Simulation summary

Formula & Symmetry & Theory & Mean atomic volume [Å^3/atom] \\
\hline
Mg$_{4}$HgO$_{5}$ & P3m1, no. 156 & DFT (r2SCAN) & 10.7 \\
MgPdAs & I4/mmm, no. 139 & DFT (r2SCAN) & 17.6 \\
AgTiF$_{5}$ & Immm, no. 71 & DFT (r2SCAN) & 15.8 \\
CsKPdC$_{2}$ & P3m1, no. 156 & DFT (r2SCAN) & 27.1 \\